## La3Ni (Pnma)
PBEsol results
energy of formation: -0.16 eV per atom
expt.: formation enthalpy = -52.1 kJ/mol

## tetragonal ErGa6 (P4/nbm)
r²SCAN results
energy of formation: -0.33 eV per atom

## monoclinic LiAlW2Si3N8 (Cm)
r²SCAN results
energy of formation: -1.13 eV per atom

## MnAg3 (Cmmm)
r²SCAN results
energy of formation: 0.06 eV per atom

## Bi3TaO7 (C2221)
r²SCAN+rVV10 results
energy of formation: -1.95 eV per atom

## trigonal Na3CaLaN (P3m1)
vdW-DF-cx results
energy of formation: -0.42 eV per atom

## rhombohedral K4Sn2Sb2BrCl (R3m)
HSE06+D3 results
energy of formation: -1.06 eV per atom

## Hf4Ti2RhIr5Bi2Sb4 (P-4m2)
r²SCAN results
energy of formation: -0.88 eV per atom